PBE0-D3(BJ)//ωB97X-D3(BJ) predicts that the gas-phase DEA pathway of (CF3CO)2O with CF3CO2⁻ as the ionic fragment and CF3CO as the neutral fragment (parent molecule: trifluoroacetic anhydride) (remark: not checked against measurements) has a thermodynamic threshold (T = 0 K) of -0.51 eV.

PBE0-D3(BJ)//ωB97X-D3(BJ) predicts that the gas-phase dissociative electron attachment e⁻ + Ag(dmae) → Ag⁻ + dmae (dmae: 2-dimethylaminoethoxo) (remark: not checked against measurements) has a thermodynamic threshold (T = 0 K) of 0.77 eV.

r2SCAN-D4//ωB97X-D3(BJ) predicts that the gas-phase dissociative electron attachment e⁻ + CHF2I → CF2I⁻ + H (remark: not checked against measurements) has a thermodynamic threshold (T = 0 K) of 1.63 eV.

B2GP-PLYP-D3(BJ)//ωB97X-D3(BJ) gives the gas-phase dissociative ionization e⁻ + CH2=CMeCOOMe → CH3OC(O)CCH2⁺ (rearranged) + CH3 + 2 e⁻ (parent molecule: methyl methacrylate) (remark: this method's mean absolute error is over its lab check's limit) a thermodynamic threshold (T = 0 K) of 12.38 eV.

PBE0-D3(BJ)//ωB97X-D3(BJ) gives the gas-phase DEA reaction ZrH2 + e⁻ → ZrH + H⁻ (remark: not checked against measurements; a ground state's spin is unsure) a thermodynamic threshold (T = 0 K) of 2.28 eV.

r2SCAN-D4//ωB97X-D3(BJ) predicts that the gas-phase dissociative ionization e⁻ + HfCp2(NH2)2 → HfCp2(NH2) + NH2⁺ + 2 e⁻ (remark: not checked against measurements) has a thermodynamic threshold (T = 0 K) of 14.61 eV.

r2SCAN-D4//ωB97X-D3(BJ) gives the gas-phase dissociative ionization e⁻ + Ru(MeCp) → Ru + MeCp⁺ + 2 e⁻ (remark: not checked against measurements; an atom's spin-orbit lowering may be too small; a ground state's spin is unsure) a thermodynamic threshold (T = 0 K) of 10.92 eV.

PBE0-D3(BJ)//ωB97X-D3(BJ) gives the gas-phase dissociative ionization e⁻ + ZnMe(OEt) → Zn(OEt) + CH3⁺ + 2 e⁻ (remark: not checked against measurements) a thermodynamic threshold (T = 0 K) of 13.11 eV.

CCSD(T)//ωB97X-D3(BJ) gives the SeH⁻ + Br dissociation channel of electron attachment to an isolated SeHBr molecule (remark: not checked against measurements) a thermodynamic threshold (T = 0 K) of -0.09 eV.

r2SCAN-D4//ωB97X-D3(BJ) gives the gas-phase dissociative electron attachment e⁻ + ZnEtF → ZnF⁻ + C2H5 (remark: not checked against measurements) a thermodynamic threshold (T = 0 K) of 0.92 eV.

CCSD(T)//ωB97X-D3(BJ) predicts that the gas-phase dissociative ionization e⁻ + SnMe2Br2 → SnMeBr2 + CH3⁺ + 2 e⁻ (remark: not checked against measurements) has a thermodynamic threshold (T = 0 K) of 12.70 eV.

B2GP-PLYP-D3(BJ)//ωB97X-D3(BJ) gives the EI fragmentation pathway AuO + e⁻ → Au⁺ + O + 2e⁻ (gas phase) (remark: not checked against measurements; includes a large, rough spin-orbit shift) a thermodynamic threshold (T = 0 K) of 11.28 eV.

B2GP-PLYP-D3(BJ)//ωB97X-D3(BJ) gives the gas-phase dissociative ionization e⁻ + In(C5Me5) → In⁺ + C5Me5 + 2 e⁻ (remark: not checked against measurements) a thermodynamic threshold (T = 0 K) of 8.82 eV.

CCSD(T)//ωB97X-D3(BJ) predicts that the gas-phase dissociative ionization e⁻ + Cp → C5H4⁺ (SMILES [C]1C=CC=C1) + H + 2 e⁻ (parent molecule: cyclopentadienyl radical) (remark: not checked against measurements) has a thermodynamic threshold (T = 0 K) of 13.45 eV.

B2GP-PLYP-D3(BJ)//ωB97X-D3(BJ) predicts that the gas-phase dissociative ionization e⁻ + InCl2(dmp) → InCl2⁺ + dmp + 2 e⁻ (dmp: 3-dimethylaminopropyl) (remark: not checked against measurements) has a thermodynamic threshold (T = 0 K) of 11.74 eV.

CCSD(T)//ωB97X-D3(BJ) gives the gas-phase ion-pair formation e⁻ + GaH(OEt) → GaH⁻ + OEt⁺ (rearranged) + e⁻ (remark: not checked against measurements) a thermodynamic threshold (T = 0 K) of 8.56 eV.